DFT results

At the r2SCAN-D4//ωB97X-D3(BJ) level, the gas-phase reaction MoOF4 + C6H5OH → Mo(OC6H5)(OH)F4 (second reactant: a molecular model of a phenolic hydroxyl; surface modeled: an oxidised carbon mask, or a resist) (remark: not checked against measurements) shows a molar reaction enthalpy Δ_rH at T = 298 K of -12.3 kJ/mol.
At the r2SCAN ΔSCF on r2SCAN+rVV10 geometries level, a Si atom (in C6H15O3Si; bonded to 3 O, and to N of the surface) of the adsorbed product of the step N-H* + Si(OEt)4 → N-Si(OEt)3* + EtOH on NH2/NH-terminated β-Si3N4(0001) with 6.0 NH2 nm⁻² and 6.0 NH nm⁻² (surface coverage 0.67 nm⁻²) (remark: its lab check passed, but had no case like this; the product may have lower forms) shows a Si 2p3/2 BE (vs. E_vac of the adsorbate-free surface, one-point calibration to experiment) of 106.07 eV, a Si 2p3/2 BE shift from the substrate signal of 1.40 eV, an initial-state Si 2p3/2 chemical shift referenced to the substrate signal of 0.69 eV and a final-state component of the Si 2p3/2 CLS (referenced to the substrate line) of 0.71 eV.
According to r2SCAN + Landauer transport, the Σ3 (110) twist grain boundary in CsCl-type IrAl (remark: this method missed its lab check on pure metals' clean boundaries; may not be converged) has an AR of 10.9 fΩ m², a 1 − T̄ (T̄ = mean electron transmission probability) of 77.1 % and an area-normalised Landauer conductance, G/A of 0.07069 ×10¹⁵ S/m².
According to r2SCAN+rVV10, (Ga, Nb)-codoped t-Hf0.5Zr0.5O2 (P42/nmc) with dopants on 12.5% and 12.5% of cation sites, respectively (fully relaxed, single Hf12Zr12Ga4Nb4O64 SQS) (remark: the tetragonal cell is distorted, and is tetragonal only on average) has an effective coordination number of gallium of 4.5, an average length of bonds to Ga of 1.915 angstrom, an effective coordination number of hafnium of 6.3, an average length of bonds to Hf of 2.112 angstrom, an effective coordination number of zirconium of 6.3 and an average length of bonds to Zr of 2.130 angstrom.
At the r2SCAN meta-GGA level, ScPtP [Pnma, orthorhombic] (lattice parameters b < a < c) shows a lattice parameter along the a axis of 6.675 angstrom, a cell length b of 3.829 angstrom and a unit cell dimension c of 7.412 angstrom.
According to r2SCAN+rVV10, w-GaN:Sc with Sc at 50% of cation sites ((0001) film, biaxial strain ε = -2%, one quasi-random cation arrangement in a Ga24Sc24N48 cell) (remark: this method missed its lab check) has an electronic dielectric constant in the basal plane of 5.82 and a high-frequency dielectric constant parallel to the c axis of 6.04.
At the ωB97M-V//ωB97X-D3(BJ) level, gaseous HfCl(OH) (name: chloro(hydroxo)hafnium) (remark: not checked against measurements; the spin-orbit correction may lower a closed shell slightly too much) shows a vertical ionization energy of 7.71 eV, a first adiabatic ionization energy of 7.18 eV, a vertical EA of 0.56 eV and an adiabatic electron affinity E_ea of 0.69 eV.
At the CCSD(T)//ωB97X-D3(BJ) level, the gas-phase dissociative ionization e⁻ + 2-C4F6 → CF3CC⁺ (rearranged) + CF3 + 2 e⁻ (parent molecule: hexafluoro-2-butyne) shows a thermochemical threshold at 0 K of 15.47 eV.